First-principles data

Calculations on the (010) facet of Ga4 Sr3 (Immm) (7.1 Å thick film) with DFT-PBEsol yield a γ_surf of 0.8 J/m^2. Calculations on a (0001) surface slab of Pd3 Rh2 (approximately 11 Å thick, {111} in cubic notation) with DFT (LDA) yield a density of states within about 0.2 eV of the Fermi energy of 2.303 states/eV per atom. Calculations on Ag9 Ge2 I1 O8 (C2/m) with HSE12 yield a density of states within about 0.4 eV of the Fermi energy of 0.009 states/eV per atom. Calculations on Si substituting for Ga (site 4 of 4) in Ga4AlP4Sb (Cm) (1 in 12) with MS-PBEl yield a calculated largest Eg near the Fermi energy of 0.836 eV and a calculated ε(lowest unoccupied) − ε(highest occupied) of 0.000 eV.